DFT results

| crystal | space group | method | E_mix (ref. Hf2N2O and Zr2N2O, both I4/mmm) [meV atom⁻¹] |
|---|---|---|---|
| tetragonal HfN2OZr | I4mm, no. 107 | MACE-MPA-0+D3(BJ) (machine-learned potential) | -8.822 |